DFT results

Formula & Symmetry & System & Method & Remark & Result \\
\hline
a-SiO$_{2}$ with 4.1 F/nm² & - & reaction aniline → NHPh* + H* (by N-H scission, opening one of the surface's Si-O bonds), 1.45 nm² of surface per supercell & r2SCAN+rVV10 & one patch of a glass that a learned potential made; the slab has a lower form & H-O distance of the bond formed in the reaction, in the product geometry 0.98 Å; N-Si distance of the bond formed in the reaction, in the product geometry 1.70 Å \\
bare Ru(0001) & - & C atom (bonded to 3 H and Si; one of 3 alike) of intact adsorbed SiMe3(NMe2), coverage 0.99 per nm² & r2SCAN on r2SCAN+rVV10 geometries & the hole is probably overscreened in this small cell; a charge-transfer final state, so the main line may lie higher & Bader charge of C with the core hole (hole charge included) -1.41 e; screening electrons gained by the adsorbate with the core hole (Bader count, which overstates charge transfer) 0.57 \\
single Co atom on unsupported graphene with one V_C point defect & - & - & RPBE on r2SCAN+rVV10 geometries & not checked against measurements; leaving the opening costs more & penetration barrier through the sheet from the landing site 2.87 eV \\
SiH$_{2}$Cl$_{2}$ on the silicon-terminated (021) surface of C49-phase TiSi$_{2}$ (lattice parameters a < c < b) & - & - & detailed balance with unit sticking on optB88-vdW//rev-vdW-DF2 & the same calculation in rev-vdW-DF2 missed its lab check on binding energies; some starts fell apart, so it may be short-lived & log10(k$_{d}$/s⁻¹) for desorption at 200 °C 11.8; log10(k$_{d}$/s⁻¹) for desorption at 300 °C 12.4; log10(k$_{d}$/s⁻¹) for desorption at 400 °C 12.7 \\
neutral Si atom interacting with a neutral Sr atom in vacuum & - & lowest unrestricted SCF solution located & scalar-relativistic r2SCAN & spin-contaminated, so the true ground state's may differ & number of unpaired electrons (n$_{α}$ − n$_{β}$) at r = 2.4 Å 2; number of unpaired electrons (n$_{α}$ − n$_{β}$) at r = 2.6 Å 2 \\
near-interface Ga vacancy with added H in an amorphous HfO$_{2}$/amorphous InGa$_{3}$Zn$_{2}$O$_{8}$ stack & - & 3.0 angstroms inside the InGa$_{3}$Zn$_{2}$O$_{8}$ (amorphous) from interface 1 & HISS & one site in one model; the defect moves or rebonds away from this site; includes a wider rearrangement of the stack; the passivant doesn't stay bonded at the defect; its depth differs with its charge; not checked against measurements & H binding energy at fixed charge state q = +1 (free-atom reference, positive = bound) 5.04 eV \\
Cu (copper) & Fm$\bar{3}$m & randomly distributed substitutional Si on Cu sites, N$_{defects}$/N$_{sites}$ = 2.9/100, static ions, directional average & PBEsol + Kubo-Greenwood & not checked against measurements & ρ$_{0}$ 7.5 uOhm cm; residual electrical resistivity normalized by defect concentration 2.6 μΩ cm per % of sites \\
Al & Fm-3m & cleavage through a sheet of Ni on Al sites in the (111) plane, 3.63 Ni per nm² or 1 per 4 primitive cells of the plane, neutral cell, cut between atomic planes 2.30 Å apart, with Ni on the relaxed surface after cleaving & r2SCAN meta-GGA & - & work function (of the face with Ni) 4.14 eV \\
a-InGaZnO (In:Ga:Zn = 2:1:2) & - & Zn atom (neighbours O at 1.94, 1.99 and 2.05 Å; H at 1.59 Å; nearest metal Zn at 3.02 Å; 1.59 Å from the defect) at interstitial H (charge -1; as H on metal; nearest metals Zn at 1.6 Å, Zn at 1.7 Å, Ga at 2.8 Å, Zn at 3.3 Å and Ga at 3.3 Å) & HSE06 ΔSCF on r2SCAN geometries & not checked against measurements; a learned potential made the glass; usually not the lowest form at this charge; without the cell's charged background, about 0.2 eV higher per unit of positive charge & core-electron binding energy shift ΔCEBE of Zn 2p from the Zn mean in the defect-free film 0.15 eV \\
a-InGaZnO (In:Ga:Zn = 1:3:2) & - & O atom (bonded to 2 Ga and 1 Zn at 1.86 to 1.98 Å), undefected host, quenched structure no. 5 & r2SCAN meta-GGA & such values missed their lab check; a learned potential made the glass & ¹⁷O QCC (C_Q) 5.29 MHz; η (EFG) 0.57 \\
CuAl & C2/m & randomly distributed substitutional Cu on Al sites, Al-site fraction 12%, overall site fraction 6.0/100, no phonons, direction-averaged & LDA + Kubo-Greenwood on PBEsol geometries & not checked against measurements & ρ$_{0}$ 14.4 uOhm cm; residual electrical resistivity normalized by defect concentration 2.4 μΩ cm per % of sites \\
amorphous gallium zinc oxide with an atomic Ga:Zn ratio of 2:1 & - & Zn atom (bonded to 4 O; 3.07 Å from the defect) at an O vacancy holding one H (charge +1; as H on metal; the missing O was bonded to 2 Ga and 1 Zn; nearest metals Ga at 1.8 Å, Zn at 2.0 Å, Ga at 2.5 Å, Zn at 3.1 Å and Ga at 3.3 Å) & r2SCAN meta-GGA & such values missed their lab check; a learned potential made the glass; the sign means little, as η is near 1 & ⁶⁷Zn C_Q -34.5 MHz; η (EFG) 0.90 \\
gaseous SiCl3(NEt2) & - & name: trichloro(diethylamino)silane & B2GP-PLYP-D3(BJ)//ωB97X-D3(BJ) & not checked against measurements & ionization energy without geometry relaxation 8.89 eV; adiabatic ionisation potential (AIP) 8.36 eV; EA_ad 0.14 eV; anion VDE 2.29 eV \\
cleavage of the Si–Si bond in the Si cluster model Si(OH)$_{2}$F-SiH$_{3}$ by HF in water & - & with 3 extra explicit water molecules and 1 M etchant, via an associative route & DLPNO-CCSD(T)/CBS//B3LYP-D4 plus ωB97M-V/SMD solvation & this method missed its lab check; the change with temperature is unreliable & log10 of the Eyring rate constant per bond (s⁻¹) at 80 °C and 1 M etchant -2.3 \\
clean InP(110) surface & - & C atom (in C6H18HfN3; bonded to 3 H and N; one of 6 alike) of the adsorbed product of the step Hf(NMe2)4 → Hf(NMe2)3* + NMe2*, adsorbed at a surface density of 0.68 × 10¹⁴ per cm² & HSE06 ΔSCF on r2SCAN+rVV10 geometries & its lab check passed, but had no case like this; the product may have lower forms & C 1s core-electron binding energy (CEBE) from the adsorbate-free substrate's vacuum level on a scale anchored to one measured line 290.91 eV \\
germanium-I & - & iron interstitial, lowest-energy structure taken separately for each charge & HSE06 hybrid DFT & - & ΔV$_{rel}$ (q = +1, E$_{F}$ = E$_{V}$) 9.5 Å3; relaxation volume (charge state +1, electron reservoir at the CBM) 17.6 Å3; linear strain dependence of the formation energy under in-plane biaxial tension on (001), defect charge +1, Fermi level pinned at the valence band edge -56 meV/%; dE_f/dε for uniaxial stress ∥ [110] (ε > 0 in tension, q = +1, E$_{F}$ = E$_{VBM}$, min. over orientations) -31 meV/%; max. dE_f/dε over orientations (uniaxial stress ∥ [110], tensile ε > 0, q = +1, E$_{F}$ = E$_{VBM}$) -24 meV/% \\
Mo(CH2CHCH2)Cp(CO) adsorbed on Mo(110) & - & - & r2SCAN+rVV10//rev-vdW-DF2 & the same calculation in rev-vdW-DF2 missed its lab check; some starts fell apart, so it may be short-lived & formation energy w.r.t. Mo(s) + CH$_{4}$(g) + H$_{2}$O(g) + H$_{2}$(g) 7.40 eV \\
polar orthorhombic HfO$_{2}$ (space group Pca2_1) with 3.12% of the cations replaced by Gd and 3.12% by Ta & - & zero stress, one Hf$_{30}$GdTaO$_{64}$ SQS supercell, coherent switching, oxygen moving across the cation planes, Pbcm pathway & HSE06 on r2SCAN+rVV10 geometries & 4f levels left out & computed band gap E$_{g}$ (at the transition state) 5.39 eV \\
vacuum-separated HfO$_{2}$ (001) slab containing 6 cation planes and constructed from the antipolar orthorhombic structure (space group Pbca) & - & planes indexed in a 10.0 × 5.2 × 5.0 Å lattice, strained by -1.5% along both in-plane axes, bare surfaces & r2SCAN+rVV10 & not checked against measurements & average metal–oxygen bond distance for surface O bonded to 2 cations 1.97 Å; mean Bader charge of 2-coordinate oxygen at the surface -1.23 e; average metal–oxygen bond distance for surface O bonded to 3 cations 2.10 Å; mean Bader charge of 3-coordinate oxygen at the surface -1.29 e; average metal–oxygen bond distance for surface O bonded to 4 cations 2.17 Å; mean Bader charge of 4-coordinate oxygen at the surface -1.32 e \\
amorphous Al2O3 with 7.2 OH per nm² & - & reaction O-[C3H9Si]* + MoO2Cl2 → O-MoOCl2(O[C3H9Si])* at a full inhibitor layer of (dimethylamino)trimethylsilane (bound by SiMe3(NMe2) + H* → SiC3H9* + C2H7N; 2.7 per nm²), 1.11 nm² cell & ωB97M-V//r2SCAN+rVV10 & not checked against measurements; one patch of a glass that a learned potential made; the slab has a lower form & apparent barrier (transition state vs. separated reactants) 0.47 eV; E$_{a}$ from the adsorbed state 1.16 eV; E(adsorbed products) − E(separated reactants) -1.29 eV \\
0.25 ML O(fcc)/Ir(111)-(2×2) & - & surface Ir atom (bonded to O and 9 Ir, and to I of the adsorbate; 1.2 Å below the adsorbate-free surface's top heavy atom; one of 2 alike) beside reacted SiH2I2 (split into HISi (on Ir and O), OH (with O from the slab, with no bond to the surface) and I (on Ir)), adsorbed at a surface density of 0.98 × 10¹⁴ per cm² & r2SCAN on r2SCAN+rVV10 geometries & other products may be lower & net Bader charge of the iridium atom in the ground state 0.20 e; Bader charge of Ir with the core hole (hole charge included) 0.04 e \\
magnesium at the coincidence-lattice interface of molybdenum (110) with the aluminum-terminated (0001) face of α-phase Al$_{2}$O$_{3}$ & - & most favorable segregation site, 1 solute per 0.77 nm², supercell with 11:4 surface cells, rotation angle 7.1°, in-plane strains in Al$_{2}$O$_{3}$ of 2.4% and -3.9% & r2SCAN meta-GGA & an idealized interface, with no sites tried inside the Al2O3 & distance between the magnesium solute and its closest oxygen neighbor 1.92 Å; net atomic charge of the Mg solute (Bader) 1.67 e; atomic volume of the Mg solute (Voronoi) 13.9 Å3 \\
wurtzite GaN & P63mc & Mg on Ga's site next to a vacancy of Ga, charge -1, spin 3/2, about C1 symmetry, nucleus: Ga with 4 N at 1.89 to 1.97 Å, 1.89 Å from the atom with the most spin & DD-PBE0 on HSE06 geometries & - & ⁶⁹Ga nuclear quadrupole coupling eQV_zz/h 14.5 MHz; net spin within the atom's Voronoi cell -0.003 electrons \\
3C-carborundum & - & interstitial copper (Cu$_\text{i}$) diffusion, path: the lowest for long-range travel, charge +1 & HSE06 hybrid DFT & not checked against measurements & minimum eigenvalue of ΔP$_{ij}$ = P$_{ij}$(saddle) − ⟨P$_{ij}$(ground state)⟩, averaged over orientations, P being the elastic dipole tensor (positive for expansion) -4.9 eV; intermediate principal component of the activation elastic dipole, saddle point minus orientation-averaged ground state (positive if it expands the crystal) 6.5 eV; highest principal value of the activation elastic dipole tensor (saddle point minus orientation-averaged ground state, positive for expansion) 6.5 eV \\
the Σ3 (110)/(114)[1-10] asymmetric tilt grain boundary in L12 Al3Sc & - & - & DFT (PBEsol) & not checked against measurements; a lower structure may exist & GBE (grain boundary energy) 0.642 J m-2 \\
Y_Hf–V_O pair at the 180° domain wall lying in the (100) plane of the polar o-phase (Pca2₁) of HfO$_{2}$ & - & same tetragonal distortion in both domains, no polar-layer offset, q = +1, complex at nonpolar parent coordinates (0, 0, 0) and (0.25, -0.25, -0.25), 3-coordinate O site, 51 Å² of DW per complex, DW motion without O leaving its cation tetrahedron & r2SCAN+rVV10 & not checked against measurements; the wall slides freely from some places; the fixed cell favours places midway through a step; depends on the cell's width; uncorrected for its images' field, which can attract the wall & overall energy barrier for the domain wall to pass the defect, easier direction 0.808 eV; overall energy barrier for the domain wall to pass the defect, harder direction 1.076 eV \\
gas-phase dissociation Cu(OH)(dmap) → Cu(dmap) + OH & - & dmap: 1-dimethylamino-2-propoxo & ωB97M-V//ωB97X-D3(BJ) & not checked against measurements & 0 K bond dissociation energy 3.29 eV \\
low-density amorphous InGaZnO$_{4}$ (5.53 g/cm³) & - & O atom (bonded to 2 In and 1 Ga; to 3 In and 1 Ga without the defect; 1.74 Å from the defect) at interstitial H (charge -1; as a hydroxyl; nearest metals Zn at 2.4 Å, In at 2.5 Å, In at 2.5 Å, In at 2.6 Å and Ga at 2.9 Å) & r2SCAN meta-GGA & such values missed their lab check; a learned potential made the glass; it may ionize in a larger cell; metals trap two of the electrons, and in HSE06 such forms are almost never as stable as charge +1 & ¹⁷O QCC (C_Q) 2.41 MHz; η (EFG) 0.34 \\
excess carbon atom in a-W$_{2}$N & - & in one cell, at the highest saddle of the easiest endless path, with nearby atoms W 1.97, W 2.05, W 2.13, W 2.13, W 2.13 Å away, without zero-point energy & RPBE on rescaled r2SCAN geometries & not checked against measurements; for H in metallic glasses such barriers are mostly above the measured ones; a learned potential made the glass & activation energy of permeation (per atom, from diamond) 2.07 eV; E$_{a}$,diff 2.32 eV \\
a free-standing (111) film of 8 cation layers cut from monoclinic (P21/c) ZrO2 & - & with 4 × (O replaced by 2 F) on each face per 49 Å² cell & r2SCAN on r2SCAN+rVV10 geometries & not checked against measurements & surface energy σ (mean of both faces, relative to the crystal and free HF and H2O at 0 K) -0.97 J m-2; relative energy (references: monoclinic P21/c bulk, free HF and free H$_{2}$O, 0 K) -187.0 meV per cation; E$_{sub}$ per substitution of 2 F for one O on the pristine slab, using HF and producing H$_{2}$O (negative when energetically favoured) -1.781 eV; magnitude of the vacuum-level offset between the two faces 0.00 eV \\
PtAl$_{2}$ (platinum dialuminide) & Fm$\bar{3}$m & oxygen interstitial, at 1 bar O$_{2}$, assuming no compound formation & r2SCAN+rVV10 on rescaled r2SCAN geometries & not checked against measurements; a lower, broken-up form of the interstitial isn't counted; beyond the dilute limit, so only a formal value & log₁₀ solubility of O (O/host atomic ratio) at 100 °C 19.9; log₁₀ solubility of O (O/host atomic ratio) at 400 °C 9.4; log₁₀ solubility of O (O/host atomic ratio) at 800 °C 4.6 \\
dissociation of CH$_{4}$* into CH$_{3}$* and H* on N-terminated ε-TaN(10$\bar{1}$1) & - & - & RPBE//rev-vdW-DF2 & not checked against measurements & reaction energy at infinite separation of the adsorbed species -0.73 eV \\